Computed values

We ran HSE06 with spin–orbit coupling on mobile holes (h⁺) in MgZrN2 [Pnma, No. 62] and found that its Seebeck coefficient at 900 K (doping 1e+18 per cm³) is 595 μV/K, its Seebeck coefficient at 900 K (doping 1e+19 per cm³) is 398 μV/K, its Seebeck coefficient at 900 K (doping 1e+20 per cm³) is 212 μV/K and its Seebeck coefficient at 900 K (doping 1e+21 per cm³) is 94 μV/K.